amorphous HfO2 on amorphous Al2O3, O atom (bonded to 2 Hf at 1.91 to 1.98 Å with an angle of 155°; 3.1 Å into the amorphous HfO2 from the interface) in a stack by r²SCAN ΔSCF on HSE06 geometries (remark: atoms' shifts narrowly missed their lab check; one small model of the interface) -> core-level O 1s binding-energy shift (relative to the mean line inside the amorphous HfO2) -0.55 eV
vitreous Al2SiO5, one triplet O2 molecule, most stable site in a single supercell, center 2.53 Å from the nearest unperturbed host atom, shortest guest–host distance d(O–O) = 2.70 Å by r²SCAN on r²SCAN+rVV10 geometries (remark: not checked against measurements; a learned potential made the glass; the search can miss sites where the gas takes an electron or reacts) -> solution energy (from the free gas, negative if bound) 0.19 eV
Al(CH3CH(CH2)CH3)3 → Al(CH3CH(CH2)CH3)2 + CH3CH(CH2)CH3 (all species adsorbed, Al3Sc(111), Al/Sc termination) by rev-vdW-DF2 -> Al-C distance in the transition state (breaking bond) 2.71 Å, magnitude of the transition state's imaginary frequency (rigid slab) 78 cm-1, net Bader charge on the adsorbate in the transition state -0.97 e, zero-point correction to the forward barrier 0.01 eV
thermal atomic layer deposition of NiAl on the Al/Ni-terminated NiAl(110) surface with Ni(PF3)4 followed by Al(N(CH3)2)3 and finally H2, doses: 10 Pa for 2 s then 100 Pa for 10 s then 100 Pa for 10 s, with 5 s purges by a mean-field microkinetic model on optB88-vdW//rev-vdW-DF2 (worse than guessing on published processes) (remark: this model missed its lab check; no growth of NiAl, with solid AlN favoured; that may be false, as this functional puts deposition too far uphill; not yet steady) -> net Al growth per cycle (100 °C) 0.00 atoms/nm², net Ni growth per cycle (100 °C) 0.00 atoms/nm²
amorphous-phase InGaZnO4, Zn atom (bonded to 4 O; 2.31 Å from the defect) at interstitial H (charge +1; as a hydroxyl; nearest metals Zn at 2.3 Å, Zn at 2.5 Å, In at 2.5 Å, In at 2.6 Å and In at 2.8 Å) by DFT-r2SCAN (remark: such values missed their lab check; a learned potential made the glass) -> quadrupole coupling C_Q of ⁶⁷Zn 28.1 MHz, field-gradient asymmetry η 0.13
bare Mo(110) surface, reaction Mo(NMe2)4 → C8H23MoN4* + H* (by C-H scission; Mo(NMe2)4 = tetrakis(dimethylamido)molybdenum), surface cell area 1.12 nm² by optB88-vdW//r²SCAN+rVV10 (remark: not checked against measurements; other bonds change too) -> reaction energy (from the separated reactants to the adsorbed products, with the surface annealed) -4.99 eV
gaseous BMe2Br⁻, doublet, anion of: bromodimethylborane by ωB97X-D3(BJ) (remark: the ion is at best metastable) -> Hirshfeld charge on the B atom -0.14 e, Hirshfeld charge on each methyl ligand -0.25 e, Hirshfeld charge on the Br atom -0.35 e, Hirshfeld spin population on the B atom 0.65, Hirshfeld spin population on each methyl ligand 0.13, Hirshfeld spin population on the Br atom 0.09
formation of the MnOF⁺/F⁻ ion pair in electron collisions with free MnOF2 molecules by CCSD(T)//ωB97X-D3(BJ) (remark: not checked against measurements; some of this molecule's thresholds have a large triples correction; spin-contaminated) -> thermochemical threshold energy at 0 K 11.26 eV
gas-phase reaction Ru(MeCp)(dmpd) + NH3 → Ru(dmpd)(NH2) + MeCpH, dmpd: 2,4-dimethylpentadienyl by ωB97M(2)//PBE0-D3(BJ) (remark: not checked against measurements; the saddle lies below the separated products; the barrier from the reactants' complex may be much higher) -> activation enthalpy at 298 K (one step, from separated reactants) 202.5 kJ/mol
Ta vacancy on the Si-terminated (211) surface of CuAl2-type Ta2Si, ideal bulk-truncated surface by DFT-r2SCAN (remark: not checked against measurements; may include the magnetism of the slab's underside; uses lower magnetic states in which it wasn't relaxed; another, rearranged cut of this plane is lower; this ideal face wouldn't be stable in equilibrium) -> Vineyard attempt frequency (across [-111]) 9.5 THz, magnitude of the saddle's imaginary frequency (across [-111]) 1.5 THz
gas-phase ion-pair formation e⁻ + GaMe2(NH2) → GaMe2⁺ + NH2⁻ + e⁻ by B2GP-PLYP-D3(BJ)//ωB97X-D3(BJ) (remark: not checked against measurements) -> thermochemical threshold energy at 0 K 9.21 eV
wurtzite AlN with Mg on 6.25% of the cation sites and compensating vacancies on 2.08% of the N sites, stress-free, one quasi-random Al45Mg3N47 cell by r²SCAN+rVV10 -> mean Born effective charge of Al (perpendicular to c) 2.51 e, mean Born effective charge of Al (along c) 2.66 e, mean Born effective charge of Mg (perpendicular to c) 1.79 e, mean Born effective charge of Mg (along c) 1.99 e, mean Born effective charge of N (perpendicular to c) -2.52 e, mean Born effective charge of N (along c) -2.67 e
N-decorated O vacancy near the interface of amorphous Al2O3 on amorphous InGaZnO4, distance from interface 2 into the amorphous Al2O3: 1.4 Å by DFT-HSE06 (remark: one site in one model; the glass itself may hold the carrier; this method missed its lab check) -> transition level above valence band of amorphous InGaZnO4 (0/-1) 2.17 eV
α-quartz SiO2 (space group P3_221), C-on-Si substitution, charge state 0, C2 symmetry by RPBE at r²SCAN's lattice -> mean distance from C to 4 O neighbours (for the defect's C) 1.405 Å
layered hexagonal ZnO doped with 25 cat% Be, held flat, cell and ions relaxed to zero stress, single Zn36Be12O48 SQS cell by DFT-PBEsol (remark: not checked against measurements) -> energy relative to the wurtzite phase 183.9 meV per formula unit
Mn diffusion along the Σ5 (210)[001] symmetric tilt grain boundary in fcc Cu by RPBE (remark: the same calculation in r2SCAN missed its lab check) -> segregation energy from its most stable site in bulk Cu (negative if bound) -0.18 eV
bare Co(0001) surface, reaction Mo(MeCp)(CO)2(NO) → O* + C8H7MoNO2* (Mo(MeCp)(CO)2(NO) = dicarbonyl(methylcyclopentadienyl)(nitrosyl)molybdenum), 0.84 nm² periodic slab, gas held at 10 Pa by transition-state theory on r²SCAN+rVV10 (remark: this method missed its lab check on sticking probabilities; other bonds change too; with estimated vibrations) -> log10 of the net rate per site in s⁻¹, ignoring competing reactions (150 °C) 4.2, log10 of the net rate per site in s⁻¹, ignoring competing reactions (250 °C) 4.2, log10 of the net rate per site in s⁻¹, ignoring competing reactions (350 °C) 4.1, log10 of the net rate per site in s⁻¹, ignoring competing reactions (450 °C) 4.1
fluorine-passivated β-Ga2O3(010) with 11.6 fluorine atoms per nm², reaction Ga(HCOO)* + 2 F* → Ga vacancy + GaF2(HCOO)(g) at a top Ga atom (originally bonded to 3 F and 2 O), 1.37 nm² supercell by r²SCAN+rVV10 (remark: not checked against measurements; the surface is metastable, as it has a lower form) -> desorption energy of the etch product 5.56 eV
wet-chemical Ge-Si bond oxidation in SiGe (GeH2(SiH3)-SiH3 cluster) by aqueous H2O2 containing NH3, extra explicit H2O: 3, etchant: 1 M and preassociated, oxidation: multistep by LC-ωPBE-D3(BJ)/SMD//B3LYP-D4 (remark: this method missed its lab check; the change with temperature is unreliable; the vibrations don't confirm a saddle; ωB97M-V's barriers for Ge and SiGe are far above those from measured etch rates) -> log10 of the Eyring rate per bond in s⁻¹ (80 °C, 1 mol/L of preassociated etchant) -3.7
heavily chlorine-doped β-Ga2O3 (C2/m) with dopants occupying 2.78% of the oxygen sites (1.6×10²¹ atoms/cm³), neutral dopants periodically arranged on Cs sites adjoining 3 Ga (including 1 tetrahedral), undoped lattice constants from r2SCAN, SOC omitted by LAK on r²SCAN geometries (remark: not checked against measurements) -> dopant scattering potential for electrons (rms matrix element times cell volume, between states 0.67 Å⁻¹ apart and 1.21 eV from the band edge) 27 eV Å³
gas-phase dissociative ionization e⁻ + SeHMe → SeH + CH3⁺ + 2 e⁻ by ωB97M-V//ωB97X-D3(BJ) (remark: not checked against measurements) -> thermochemical threshold energy at 0 K 12.36 eV
chlorine incorporated in place of oxygen in an amorphous oxide of In, Ga and Zn in the atomic ratio 2:1:1, O site, first coordination shell in the undefected structure: 2 Ga (1.83, 1.84 Å) + 1 Zn (2.03 Å) by DFT-HSE06 (remark: a learned potential made the glass; not checked against measurements; one site in one model) -> reaction energy of filling the O vacancy (negative if favourable) (from ½Cl2, charge 0 when empty and +1 when filled, Fermi level at the conduction band minimum) -1.47 eV, reaction energy of filling the O vacancy (negative if favourable) (from ½Cl2, charge +2 when empty and +1 when filled, Fermi level at the conduction band minimum) -0.69 eV
MnP-type IrSi, r2SCAN-optimized geometry with lattice parameters b < a < c by HSE06 + Boltzmann transport with a constant mean free path (remark: the same calculation in r2SCAN missed its lab check; the lattice has imaginary phonons at 295 K in one or more functionals; so anisotropic that a polycrystal's value can lie far from the mean) -> ordinary weak-field Hall coefficient at 295 K (negative if electron-like) (field along a) 5.67 ×10⁻¹⁰ m³/C, ordinary weak-field Hall coefficient at 295 K (negative if electron-like) (field along b) 6.58 ×10⁻¹⁰ m³/C, ordinary weak-field Hall coefficient at 295 K (negative if electron-like) (field along c) 3.75 ×10⁻¹⁰ m³/C, ordinary weak-field Hall coefficient at 295 K (negative if electron-like) (averaged over directions) 5.33 ×10⁻¹⁰ m³/C
amorphous oxide of In and Zn in the atomic ratio 1:3, O atom (neighbours In at 2.10 Å (which has 5 O), Zn at 2.14 Å (4 O), In at 2.16 Å (5 O), In at 2.20 Å (6 O); 2.87 Å from the defect) at an O vacancy holding one H (charge +1; as H on metal; the missing O was bonded to 2 In and 2 Zn; nearest metals In at 2.1 Å, Zn at 2.2 Å, In at 2.5 Å, Zn at 2.7 Å and Zn at 2.7 Å) by HSE06 on r²SCAN geometries (remark: such values missed their lab check; a learned potential made the glass) -> quadrupole coupling C_Q of ¹⁷O 3.53 MHz, field-gradient asymmetry η 0.58
initially bare anatase TiO2(101), after replacing 2.6 O per nm² by S, 1.16 nm² supercell by rev-vdW-DF2//r²SCAN+rVV10 -> shift of the vacuum level from the unmodified surface (against the potential deep in the slab) 0.36 eV
the aqueous equilibrium [RuF(OH)(H2O)4]²⁺ + HF ⇌ [RuF2(H2O)4]²⁺ + H2O by r²SCAN-D4/SMD//B3LYP-D4 with 12 explicit outer waters (remark: not checked against measurements, and ωB97M-V/SMD's mean absolute error on binding constants is 1.8 log units; a structure keeps a stray imaginary mode) -> log10 of the equilibrium constant at 25 °C -1.4
aqueous Ge-Ge hydrolysis in SiGe modeled as the GeH(GeH3)(SiH3)-GeH3 cluster, pure water, 3 explicit water molecules added, direct reaction, no adduct formed by ωB97M-V/C-PCM//B3LYP-D4 (remark: this method missed its lab check; a lower path may exist; ωB97M-V's barriers for Ge and SiGe are far above those from measured etch rates) -> Gibbs energy barrier at 25 °C (largest rise from the reactants or any minimum reached first) 195.8 kJ/mol, log10 of the Eyring rate per bond in s⁻¹ (25 °C, in pure water) -21.5
diamond cubic Si (space group Fd-3m), substitutional Ge atom paired with a H interstitial, charge 0, spin 1/2, about C3v symmetry, nucleus: Si with 4 Si at 2.33 to 2.36 Å, 3.52 Å from the atom with the most spin, mean of 3 alike by DD-PBE0 on HSE06 geometries (remark: this charge is never the stable one; probably depends on the cell's size) -> net spin on the atom (in its Voronoi cell) 0.015 electrons
bixbyite In2O3, Si-on-In substitution paired with a native O interstitial, charge +2, spin 1/2, on the In site with 6 O at a mean 2.19 Å, about C1 symmetry, nucleus: O with 1 O at 1.32 Å and 1 Si at 1.87 Å, part of the defect and with the most spin by r²SCAN on HSE06 geometries -> net spin on the atom (in its Voronoi cell) 0.464 electrons
Si3H8* dissociation to SiH3SiH2* + SiH3* on NbSi2(10-12)-Si by RPBE//rev-vdW-DF2 (remark: it probably has a faster way to split; no saddle was found on the path) -> energy of the proposed path's top above the adsorbed reactant 0.00 eV, energy of the proposed path's top relative to the gas-phase reactant -0.15 eV
CF2 adsorbed on a-Si2N2O (1.7 NH2 nm⁻², 3.4 OH nm⁻², 3.4 NH nm⁻²), coverage 0.85 per nm², reacted: its C on 1 N and 1 Si, inserted into a surface bond, and in the surface 1 Si-N bond opened by r²SCAN+rVV10 (remark: not checked against measurements; one small patch, and a learned potential made the glass; the surface is metastable, as it has a lower form; other products may be lower) -> reactive adsorption energy from the gas (negative if exothermic) -2.48 eV
loss of H⁻ from H2CN on gas-phase electron attachment to leave neutral HCN, parent molecule: methaniminyl radical by ωB97M-V//ωB97X-D3(BJ) (remark: not checked against measurements) -> thermochemical threshold energy at 0 K 0.38 eV